Computed values

r2SCAN run on palladinite (PdO) finished: bulk over shear modulus = 4.95, longitudinal sound speed = 5.31 km/s, transverse sound speed = 2.12 km/s, mean sound speed = 2.40 km/s, Debye temperature = 308 K, minimum lattice thermal conductivity = 0.99 W/(m K)
r2SCAN run on Ba₃RbSbO₆ (space group R3̄c, no. 167) finished: nearest neighbours (Sb–O) = 2.04 Å, nearest neighbours (Rb–O) = 2.74 Å, nearest neighbours (Ba–O) = 2.76 Å
r²SCAN+rVV10 run on Ag₂TlKI₄ (space group I222, no. 23) finished: energy of formation = -0.68 eV per atom
r2SCAN run on Mn₄CrTa (space group F4̄3m, no. 216) finished: reflectance (450 nm) = 56 %, reflectance (550 nm) = 58 %, reflectance (633 nm) = 57 %, reflectance (650 nm) = 57 %
r2SCAN run on AlGaFe₁₄ (space group Cmmm, no. 65) finished: electrons per atom (filled shells, Fe 3d) = 6.8, band centre from the Fermi level (filled shells, Fe 3d) = -2.43 eV, electrons per atom (filled shells, Ga 4s) = 1.2, band centre from the Fermi level (filled shells, Ga 4s) = -7.70 eV, electrons per atom (filled shells, Ga 4p) = 2.8, band centre from the Fermi level (filled shells, Ga 4p) = -4.01 eV
r2SCAN run on Ga₈In₃Zn₃ (space group Immm, no. 71) finished: volume = 19.1 Å³ per atom
r2SCAN run on Cr₄FeCuSe₄S₄ (space group F4̄3m, no. 216) finished: site moments (Cu) = -0.09 μB, site moments (Fe) = -3.47 μB, site moments (Cr) = 2.73 μB, site moments (Se) = -0.14 μB, site moments (S) = -0.11 μB
HSE06 run on BaPt2As2 (space group C2/m) finished: calculated least direct gap = 0.53 eV, calculated band gap with spin-orbit coupling = 0.00 eV
r2SCAN run on CaKP₃O₉ (space group Pnma, no. 62) finished: distance to the next valence band = 0.00 eV
r2SCAN run on Al₂Fe₂YC (space group P4/mmm, no. 123) finished: largest spin moment within a sphere = 1.84 μB, best other order less best altermagnet = -61 meV per magnetic atom
r2SCAN run on CrAsS (space group Pca2₁, no. 29) finished: other spins edge below the valence band top = 0.10 eV, other spins edge above the conduction band bottom = 0.22 eV
r2SCAN run on CuPdSb₂ (space group P3̄m1, no. 164) finished: interband ε2 (0.5 eV) = 56, interband ε2 (0.75 eV) = 62, interband ε2 (1 eV) = 68, interband ε2 (1.25 eV) = 42, interband ε2 (1.5 eV) = 27, interband ε2 (2 eV) = 18